When AgGeSiAsP₂ in P1, no. 1 is calculated with HSE06, the energy of mixing from AgGeSiP3 and AgGeSiAs3 in the Cm structure is 6.821 meV/atom.